Simulation summary

According to DFT (LDA), the antipolar Pbca phase of Hf0.5Zr0.5O2 with Pr substituted on 6.25% of the cation sites and 1.56% of the O sites vacant for charge compensation (stress-free, one quasi-random Hf15Zr15Pr2O63 cell) (remark: not checked against measurements) has a pseudocubic short-axis length of 4.994 Å, a bpc (apc ≤ bpc ≤ cpc) of 5.054 Å and a length of the longest pseudocubic cell edge of 5.217 Å.
According to DFT-HSE06, Sr:ZrO2, monoclinic P21/c, with Sr on 3.12% of cation sites, compensating V_O on 1.56% and uncompensated V_O on 1.56% of O sites (stress-free, one quasi-random Zr31SrO62 cell) (remark: not checked against measurements) has a pseudocubic short-axis length of 5.155 Å, a bpc (apc ≤ bpc ≤ cpc) of 5.210 Å and a length of the longest pseudocubic cell edge of 5.323 Å.